DFT results

Calculations on the (110) surface of ZrTi2N2O in I4mm (4.4 Å film) with DFT-r2SCAN yield a density of states within about 0.2 eV of the Fermi energy of 0.531 states/eV per atom.